Computed values

zirconium(110) (space group Fm-3m, #225), slab thickness = 14.2 Å / DFT (PBEsol) / density of states within about 0.2 eV of the Fermi level 1.510 states/eV per atom
Fr2HgF6 (space group Fm-3m) / r2SCAN+SOC (remark: doubtful: the average over energy may be far from the value at the Fermi level itself, and can even change the other way) / density of states within about 0.4 eV of the Fermi level 0.617 states/eV per atom
PdNb(110) (space group P4/mmm, #123), slab thickness = 11.8 Å / HSE06 hybrid DFT / density of states within about 0.2 eV of the Fermi level 0.598 states/eV per atom
Nb2In5 (space group P4/mbm), (100) surface, 15.0 Å film / HSE06 hybrid DFT / work function 4.0 eV
Mg2Ge2SbAs2P (space group C2, #5) / HSE12 / hole mass (harmonic mean over directions) 0.222 m_e / energy of mixing from MgGeSbAs and MgGeAsP in the I212121 structure 1.266 meV/atom
Hf2ScSi2(100) (space group P4/mbm, #127), slab thickness = 3.5 Å / TM (remark: doubtful: it includes the strain energy of another functional's geometry) / surface energy 2.5 J/m²
Cu2YSi2, (100)-oriented film, ~8 Å thick / OFR2 / density of states within about 0.2 eV of the Fermi level 0.421 states/eV per atom
CuMgKSe2 (space group P2/c, #13) / DFT (PBEsol) / volume 25 Å³ per atom
Pt4ZrS5Se5 (space group Cm, #8), two-dimensional crystal, 1L nanosheet / r2SCAN+D3(BJ) / cleavage energy 0.4 J/m²
SnAg2Pd9 (space group P4/mmm, #123) / r2SCAN+SOC / density of states within about 0.4 eV of the Fermi level 0.795 states/eV per atom
IrLa(10-10) (space group P63/mmc, #194), slab thickness = 11.5 Å / HSE06 hybrid DFT / work function 2.0 eV
MgPd4PtGe (space group P4/mmm, #123) / v2-sregTM / density of states within about 0.4 eV of the Fermi level 0.693 states/eV per atom